DFT results

Within r2SCAN, alpha-B (space group R-3m) (-2.4% biaxial strain in the (0001) plane) is found to have a unit cell dimension a of 4.781 angstrom, a lattice parameter c of 12.55 angstrom, a mass density of 2.600 g/cm³, a ⟨dNN⟩ of 1.704 angstrom, a minimum first-shell distance around B of 1.659 angstrom and a maximum distance from B to its first-shell neighbors of 1.941 angstrom. In the lab, unstrained B (phase not stated) shows a density of 2.34 g/cm³ (298 K). In the lab, unstrained B (α-rhombohedral, R-3m) shows a = 4.908, c = 12.567 Å (hexagonal cell).
RbCdLaF6 (space group P312) was studied in r²SCAN+D3(BJ)-ATM, where its electron band mass equals 0.65 m_e.
Within HSE06, Cu2Ga2Se3S (space group C2) (under an applied pressure of 4 GPa) is found to have a calculated band gap of 1.8 eV. When CuGaS0.5Se1.5 (alloy, I-42d) at ambient pressure is measured, the optical gap is 1.67 eV (absorption).
PtSBr2 (space group P21/m) ((100) plane strained biaxially by +2%, remaining dimensions unchanged) was studied in LDA, where its lowest Γ-point phonon frequency excluding acoustic modes (imaginary reported as negative) equals 44.93 1/cm.
Within HSE06, LaBi4AgS8 (space group R3m) is found to have a ΔHf of -0.7 eV per atom.
Within PBEsol, Sr4NiPtCu2P4 (space group Imm2) is found to have a mean atomic volume of 20 Å³/atom.
RbCaIrH6 (space group F-43m) was studied in PBEsol, where its calculated Eg (direct) equals 3.006 eV.
wurtzite MgTe (space group P63mc) was studied in HSE06, where its calculated Eg (direct) equals 3.306 eV. In the lab, it shows a band gap of 3.49 eV (β, wurtzite, direct).